1. bare AlN(10-10) surface, N atom (in C2H6N; bonded to 2 C, and to Al of the surface) of reacted ZrCp(NMe2)3 (split into C9H17N2Zr (on Al and N) and C2H6N (on Al)), coverage 0.59 per nm²: PBEsol ΔSCF on r2SCAN+rVV10 geometries (remark: not checked against measurements; other products may be lower) core-level N 1s binding-energy shift (relative to N bonded to 2 C and Zr in gaseous ZrCp(NMe2)3, a mean over 3 such atoms) -0.46 eV
2. α-cristobalite SiO2(101) with 4.9 single silanols per nm², band of the Si-O stretch of O bonded to Hf and Si (mixed with the Hf-O stretch of O bonded to Hf and Si; motion of the slab's own bonds; one mode per cell) at the reacting site after the step O-Hf(C5H5)(OH)2* + H2O → O-Hf(OH)3* + CpH (earlier: HfCp(NMe2)3 binds at O-H and loses NMe2 as HNMe2, then H2O replaces the grafted group's NMe2 with OH, releasing HNMe2 (twice)), 1.6 nm² cell: rev-vdW-DF2 (remark: the product may have lower forms) mean length of the stretching bonds 1.616 Å
3. Si$_2$N$_2$O (Cmc2$_1$, #36), $\mathrm{v_{Si}}$ defect, in its lowest form at each charge: HSE (remark: a doubtful state; not checked against measurements) transition level above valence band (+1/0) 1.23 eV, pressure coefficient of the transition level's height above the valence band (+1/0) 3 meV/GPa, pressure coefficient of the transition level's depth below the conduction band (+1/0) 55 meV/GPa
4. CaO (Fm-3m), cleavage on the (110) plane, cut between atomic planes 1.69 Å apart, with Ca and O outermost on both sides: r²SCAN density of broken bonds 24.6 per nm², longitudinal elastic stiffness along the plane's normal 225 GPa